Simulation summary

[PW91] trigonal Al₂InP₂As (space group P3m1), O-for-P substitution (next to 1 Al and 3 In), sublattice concentration 1/8 (remark: doubtful: the moment doesn't fit the electron count, so bands are partly filled on this k-mesh): total spin moment per cell = 0.551 μB, highest spin moment of any atom = 0.049 μB
[LDA] In2PN (space group P-4m2) (remark: doubtful: it includes the strain energy of another functional's geometry): ΔH_mix relative to InP (F4̄3m) and InN (F4̄3m) = 152.7 meV atom⁻¹